Calculated properties

[transition-state theory on r²SCAN+rVV10] hydrogenated amorphous silicon carbide (SiC:H) with 42% H (modelled as Si40C44H60), one H2O molecule (remark: not checked against measurements; the glass is a bond-switching model; uncertain by an order of magnitude or more; a real film may be far more permeable; in some cells a lower path may be missing, or what the saddle joins is unconfirmed, or the barrier is only a lower bound for its path): log10 P (P in mol m⁻¹ s⁻¹ Pa⁻¹, dilute gas, 200 °C, median of 5 cells) = -26.7, log10 P (P in mol m⁻¹ s⁻¹ Pa⁻¹, dilute gas, 400 °C, median of 5 cells) = -23.4
[DD-RSH-CAM] hexagonal lanthanum sesquioxide (space group P-3m1), fluorine in an interstitial position (F_i) (remark: a lower state may be missing; the guest may have taken a host atom's site; this method missed its lab check): highest stable defect charge state = 3 e
[ωB97X-D3(BJ)] gaseous PdCp(allyl)⁻, doublet, rearranged, anion of: (allyl)(cyclopentadienyl)palladium: shortest Pd–C distance = 2.128 Å
[HSE06 on r²SCAN geometries] InGaZnO4 in the amorphous phase, O atom (bonded to 1 In, 1 Ga and 1 Zn; 2.93 Å from the defect) at interstitial H (charge -1; as a hydroxyl; nearest metals In at 2.4 Å, Zn at 2.5 Å, Ga at 2.6 Å, Zn at 2.9 Å and In at 3.0 Å) (remark: such values missed their lab check; a learned potential made the glass; the structure isn't a minimum in HSE06; it may ionize in a larger cell; metals trap two of the electrons, and in HSE06 such forms are almost never as stable as charge +1): oxygen-17 quadrupolar coupling C_Q = 5.71 MHz
[optB88-vdW//r²SCAN+rVV10] pristine W(110), isopropoxodimethylaluminium adsorbed on a full inhibitor layer of butanethiol (bound by BuSH → C4H9* + S* + ½ H2; 2.7 per nm²), less one molecule per cell,, 1.48 nm² supercell (remark: not checked against measurements): E_ads of the molecule (negative = bound) = -2.15 eV
[binary-encounter-Bethe (BEB) theory on Hartree-Fock orbitals with an ωB97M-V threshold] gaseous Ir(CO)(PF3), name: carbonyl(trifluorophosphine)iridium (remark: not checked against measurements; Hartree-Fock's electronic state may differ from DFT's): total ionisation cross section σ_ion for 70 eV electrons = 13.1 Å², total ionisation cross section σ_ion for 100 eV electrons = 13.4 Å², total ionisation cross section σ_ion for 200 eV electrons = 11.5 Å², total ionisation cross section σ_ion for 500 eV electrons = 7.27 Å², total ionisation cross section σ_ion for 1000 eV electrons = 4.55 Å²
[rev-vdW-DF2] cyclo[CH2CH2CHCHCH] adsorbed on Al/Sc-terminated Al3Sc(111) (remark: this method missed its lab check): E_form using CH4 gas and H2 gas as references = 4.55 eV
[RPBE//r²SCAN+rVV10] Cu(111) surface carrying 18.2 adsorbed oxygen atoms per nm², with no termination before adsorption, reaction O(g) → O(surface), 0.66 nm² surface cell (remark: r2SCAN+rVV10 missed its lab check; a rebuilt layer, which a real surface needn't reach; r2SCAN+rVV10's magnetism here may be an artefact): average ΔE of reaction over the coverage range from zero to the present coverage = -3.78 eV
[RPBE] cubic iridium (space group Fm-3m), uniaxial deformation normal to the (110) planes, Poisson effect suppressed: tensile Cauchy stress σ at a strain of 1.2% = 7.14 GPa, tensile Cauchy stress σ at a strain of 3% = 16.2 GPa, tensile Cauchy stress σ at a strain of 6% = 27.5 GPa, tensile Cauchy stress σ at a strain of 9% = 34.8 GPa
[B3LYP-D4/C-PCM] first transition state in the aqueous cleavage of the Ge-Ge bond of Ge(GeH3)(SiH3)(OH)-GeH3 (a cluster model of SiGe) by OH⁻, 3 further explicit waters, etchant at 1 mol/L, associative path; at this point: Ge-O forms and H transfer: internuclear distance of the scissile Ge–Ge bond to the leaving group = 2.441 Å, magnitude of the imaginary wavenumber = 802 cm⁻¹, r(Ge–O, forming) = 2.765 Å, entering group–reaction centre–leaving group angle = 78 °
[DD-PBE0] hydrogen-occupied oxygen vacancy (one H) in a-In-Ga-Zn-O, metal atomic ratio In:Ga:Zn = 1:3:6, site mean (remark: a learned potential made the glass; not checked against measurements): H incorporation energy per atom in the vacancy, referenced to H2 gas, charge 0 when empty and +1 when filled, Fermi level at the CBM (negative is favorable) = 0.10 eV, H incorporation energy per atom in the vacancy, referenced to H2 gas, charge +2 when empty and +1 when filled, Fermi level at the CBM (negative is favorable) = -1.14 eV
[r²SCAN+rVV10] Pca2₁ HfO2 with Lu on 6.25% and Ta on 6.25% of the cation sites, no applied stress, one quasirandom Hf28Lu2Ta2O64 supercell, lowest-energy route found for polarity inversion of 32 f.u., path unconstrained (remark: not checked against measurements): polarization reversal barrier = 59.4 meV per formula unit
[ωB97M-V/SMD//B3LYP-D4] the aqueous oxidation of the Si-H bond of Si(SiH3)(PH2)(OH)-H (a cluster model of silicon with phosphorus) by HO2⁻, 3 further explicit waters, etchant at 1 mol/L, multistep oxidation (remark: this method missed its lab check; probably too high, as this functional overestimates saddles with a long O-O bond): ΔG(25 °C) for separated reactants → TS2 (Si–H and O–O cleavage with H–O formation and H transfer) = 50.9 kJ/mol
[PBEsol] perovskite-type SrTiO3 in which lanthanum replaces 1 of the strontium atoms and aluminum replaces 1 of the titanium atoms in 4 formula units, lowest arrangement found, (110) film at -2% biaxial strain, space group Pm, pseudocubic axes a ≤ b, single domain at 0 K and fixed strain (remark: the same calculation in r2SCAN+rVV10 missed its lab check; for one orientation of the dopants; the cell is polar, so this may be a frozen ferroelectric's response; its symmetry isn't settled; r2SCAN+rVV10 missed a lab check of how strain shifts anatase's soft mode; omits the quantum motion that keeps real SrTiO3 non-polar): field-induced polarization perpendicular to the film at 1 MV/cm, for the softer field polarity = 6.61 μC cm⁻², volumetric energy storage density (ESD) at 1 MV/cm across the film thickness in the softer bias polarity = 3.16 J/cm³
[transition-state theory on rev-vdW-DF2//r²SCAN+rVV10] wurtzite CoO(0001) with 5.7 bridging OH per nm² (a model of cobalt's native oxide), reaction MoCl5 → MoCl4* + Cl*, 1.40 nm² cell, gas at 10 Pa (remark: this method missed its lab check on sticking probabilities; a higher saddle may lie on the way; a lower path may exist; its electronic state is in doubt; other bonds change too; this method nearly closes the oxide's gap): log10(k_−1/s⁻¹) for the reverse step at 250 °C = 10.6
[ωB97X-D3(BJ)] gaseous RuF2(CO)4⁺, doublet, cation of: tetracarbonyldifluororuthenium: minimum Hirshfeld spin population of an individual coordinated CO = -0.01, highest CO ligand spin population (Hirshfeld) = 0.03
[optB88-vdW//r²SCAN+rVV10] OH-terminated amorphous SiO2 (4.1 OH nm⁻²), reaction O-H* + SiMe3(NEt2) → O-SiMe3* + HNEt2 (SiMe3(NEt2) = (diethylamino)trimethylsilane), 1.45 nm² supercell (remark: r2SCAN+rVV10 missed its lab check on barriers; one patch of a glass that a learned potential made; the adsorbed and transition states count from slightly different forms of the surface; the reference surface relaxed to a lower form; the slab has a lower form): activation energy from the adsorbed state = 0.33 eV
[RPBE//rev-vdW-DF2] RhCl(CO)* → RhCl* + CO* on Rh(111) precovered with 7.9 O atoms/nm², surface cell area 1.01 nm² (remark: the barrier may be too high, as the path starts above the reactants' lowest state; the layer rearranges into a higher form than its reference, and a lower one may exist; the search may have missed a lower arrangement of the layer): transition-state destabilisation relative to the clean surface, both energies referenced to the gas (positive = less stable) = 2.34 eV
[r²SCAN-D4//ωB97X-D3(BJ)] reaction Co(CO)(NO)(g) + e⁻ → Co(CO)(g) + NO⁻(g) (remark: not checked against measurements): thermodynamic threshold energy at 0 K = 2.31 eV
[rev-vdW-DF2 with HSE06 band edges] molybdenite (moly disulfide) (space group P63/mmc), palladium in an interstitial position (Pd_i), chemical potentials referenced to the elemental phases (remark: a lower state may be missing; not checked against measurements): formation energy ΔEf with the Fermi level at the center of the bandgap = 1.22 eV, preferred defect charge q with the electron chemical potential at mid-gap = 0.00 e
[RPBE//rev-vdW-DF2] SiIOC(CH3)(CHC(CH3)(O)) on the Si-terminated NiSi2(111) surface (remark: the same calculation in rev-vdW-DF2 missed its lab check): formation energy with respect to gaseous CH4, H2O, SiH4, HI and H2 = 5.06 eV
[B2GP-PLYP-D3(BJ)//ωB97X-D3(BJ)] gas-phase dissociative ionization e⁻ + GeMe3(NEtMe) → GeMe3⁺ + NEtMe + 2 e⁻ (remark: not checked against measurements): thermodynamic threshold energy at 0 K = 9.50 eV
[HSE06-D3(BJ)//r²SCAN+rVV10] fivefold-coordinated site on GaF3(01-12), reaction Ga* + F* + Ga(NMe2)3(g) → Ga(NMe2)* + GaF(NMe2)2(g) at a top Ga atom (originally bonded to 5 F), 2.01 nm² surface cell (remark: not checked against measurements; a state may be metastable; a structure isn't fully relaxed; its electronic state is in doubt): ligand uptake energy (negative = exothermic) = 0.85 eV
[transition-state theory on ωB97M-V//r²SCAN+rVV10] OH-terminated amorphous Al2O3 (7.2 OH nm⁻²), reaction C5HF6O2* + H2 → Hhfac + H* at a full inhibitor layer of hexafluoroacetylacetone (enol) (bound by Hhfac + OH* → C5HO2F6* + H2O; 2.7 per nm²), 10 Pa gas pressure, 1.11 nm² cell (remark: r2SCAN+rVV10 missed its lab check on layers' densities and losses; one patch of a glass that a learned potential made; the loss may only thin the layer; the slab has a lower form): log₁₀ of the net reaction rate per surface site (s⁻¹) at 150 °C, side reactions ignored = -20.3, log₁₀ of the net reaction rate per surface site (s⁻¹) at 250 °C, side reactions ignored = -15.8, log₁₀ of the net reaction rate per surface site (s⁻¹) at 350 °C, side reactions ignored = -12.8, log₁₀ of the net reaction rate per surface site (s⁻¹) at 450 °C, side reactions ignored = -10.7